DFT results

## ZnMnCr2O6 (R3)
r2SCAN+U results
average Bader volume of Zn: 8.7 Å^3
average Bader volume of Mn: 6.8 Å^3
average Bader volume of Cr: 7.7 Å^3
average Bader volume of O: 11.1 Å^3

## Sb4Te3 (R-3m)
r2SCAN+rVV10 results
average Bader volume of Sb: 29.4 Å^3
average Bader volume of Te: 35.8 Å^3

## Y7MnBr12 (R-3)
r2SCAN+rVV10 results
average Bader volume of Y: 16.7 Å^3
average Bader volume of Mn: 35.2 Å^3
average Bader volume of Br: 38.1 Å^3

## Mn3S12Sb4Sm2 (#2)
DFT (r2SCAN) results
average Bader volume of Sm: 17.4 Å^3
average Bader volume of Mn: 11.8 Å^3
average Bader volume of Sb: 21.8 Å^3
average Bader volume of S: 25.6 Å^3

## Nb6RuZn (#139)
DFT (r2SCAN) results
average Bader volume of Nb: 16.6 Å^3
average Bader volume of Ru: 21.3 Å^3
average Bader volume of Zn: 15.2 Å^3

## CuRb3Se2 (#167)
r2SCAN+rVV10 results
average Bader volume of Rb: 31.9 Å^3
average Bader volume of Cu: 27.4 Å^3
average Bader volume of Se: 47.3 Å^3

## Pt6In2H (Fm-3m)
DFT (r2SCAN) results
average Bader volume of Pt: 17.3 Å^3
average Bader volume of In: 13.1 Å^3
average Bader volume of H: 2.3 Å^3

## Cu2O2Tl (#74)
r2SCAN+U results
average Bader volume of Tl: 25.7 Å^3
average Bader volume of Cu: 13.0 Å^3
average Bader volume of O: 11.8 Å^3

## LaCu2Zn4 (I4/mmm)
DFT (r2SCAN) results
average Bader volume of La: 20.6 Å^3
average Bader volume of Cu: 14.8 Å^3
average Bader volume of Zn: 15.7 Å^3

## Bi2La5Si2 (#64)
r2SCAN+rVV10 results
average Bader volume of La: 25.6 Å^3
average Bader volume of Si: 31.5 Å^3
average Bader volume of Bi: 43.6 Å^3

## LiSe2Tl (#122)
r2SCAN+rVV10 results
average Bader volume of Li: 3.7 Å^3
average Bader volume of Tl: 26.3 Å^3
average Bader volume of Se: 38.5 Å^3

## In3TaZr12 (#123)
DFT (r2SCAN) results
average Bader volume of Zr: 19.9 Å^3
average Bader volume of Ta: 31.0 Å^3
average Bader volume of In: 28.9 Å^3

## Al3La2Si4 (#64)
DFT (r2SCAN) results
average Bader volume of La: 21.2 Å^3
average Bader volume of Al: 9.4 Å^3
average Bader volume of Si: 26.9 Å^3

## Lu4B3C4 (P-1)
DFT (r2SCAN) results
average Bader volume of Lu: 12.8 Å^3
average Bader volume of B: 7.5 Å^3
average Bader volume of C: 16.0 Å^3

## Yb2CoRuO6 (P-1)
r2SCAN+U results
average Bader volume of Yb: 13.1 Å^3
average Bader volume of Co: 8.7 Å^3
average Bader volume of Ru: 9.9 Å^3
average Bader volume of O: 11.7 Å^3

## Ni4RhTi (#191)
DFT (r2SCAN) results
average Bader volume of Ti: 9.0 Å^3
average Bader volume of Ni: 11.6 Å^3
average Bader volume of Rh: 15.3 Å^3

## CsInP2O7 (cesium indium pyrophosphate) (#14)
DFT (r2SCAN) results
average Bader volume of Cs: 34.9 Å^3
average Bader volume of In: 11.3 Å^3
average Bader volume of P: 2.8 Å^3
average Bader volume of O: 16.3 Å^3

## SrBi3O4I3 (I4mm)
r2SCAN+rVV10 results
average Bader volume of Sr: 17.1 Å^3
average Bader volume of Bi: 20.5 Å^3
average Bader volume of O: 13.6 Å^3
average Bader volume of I: 41.5 Å^3

## CaCsI6Y (#163)
r2SCAN+rVV10 results
average Bader volume of Cs: 41.6 Å^3
average Bader volume of Ca: 14.6 Å^3
average Bader volume of Y: 16.0 Å^3
average Bader volume of I: 56.8 Å^3

## Cl12Rb4SbTl (#123)
r2SCAN+rVV10 results
average Bader volume of Rb: 27.9 Å^3
average Bader volume of Tl: 17.1 Å^3
average Bader volume of Sb: 12.2 Å^3
average Bader volume of Cl: 31.0 Å^3

## C6H18I2N2 (#14)
r2SCAN+rVV10 results
average Bader volume of C: 8.3 Å^3
average Bader volume of H: 5.8 Å^3
average Bader volume of N: 13.1 Å^3
average Bader volume of I: 55.8 Å^3

## CaAg5 (F-43m)
DFT (r2SCAN) results
average Bader volume of Ca: 14.1 Å^3
average Bader volume of Ag: 21.1 Å^3

## Co2Hf2Zr (#127)
DFT (r2SCAN) results
average Bader volume of Hf: 15.3 Å^3
average Bader volume of Zr: 17.8 Å^3
average Bader volume of Co: 19.0 Å^3

## Al3Sc2Zn (#25)
DFT (r2SCAN) results
average Bader volume of Sc: 12.2 Å^3
average Bader volume of Zn: 23.7 Å^3
average Bader volume of Al: 19.9 Å^3

## Ni9SnSi2 (P4/mmm)
DFT (r2SCAN) results
average Bader volume of Ni: 10.8 Å^3
average Bader volume of Sn: 14.3 Å^3
average Bader volume of Si: 10.9 Å^3

## CaV2O6 (calcium metavanadate) (#15)
DFT (r2SCAN) results
average Bader volume of Ca: 12.2 Å^3
average Bader volume of V: 7.6 Å^3
average Bader volume of O: 18.2 Å^3

## Br8Fe2MgRb (#1)
r2SCAN+U+rVV10 results
average Bader volume of Rb: 30.6 Å^3
average Bader volume of Mg: 6.0 Å^3
average Bader volume of Fe: 13.4 Å^3
average Bader volume of Br: 37.2 Å^3

## Cr2NiS4 (#12)
DFT (r2SCAN) results
average Bader volume of Ni: 10.2 Å^3
average Bader volume of Cr: 9.4 Å^3
average Bader volume of S: 21.0 Å^3

## W6PCl17 (C2)
r2SCAN+U+rVV10 results
average Bader volume of W: 13.6 Å^3
average Bader volume of P: 19.3 Å^3
average Bader volume of Cl: 27.3 Å^3

## ZrPd3In2 (P4/mmm)
DFT (r2SCAN) results
average Bader volume of Zr: 13.2 Å^3
average Bader volume of Pd: 19.9 Å^3
average Bader volume of In: 17.8 Å^3

## Ca3LaSb3 (#198)
r2SCAN+rVV10 results
average Bader volume of Ca: 15.5 Å^3
average Bader volume of La: 24.7 Å^3
average Bader volume of Sb: 48.5 Å^3

## B2Ir3Lu (#191)
DFT (r2SCAN) results
average Bader volume of Lu: 13.3 Å^3
average Bader volume of Ir: 17.3 Å^3
average Bader volume of B: 6.8 Å^3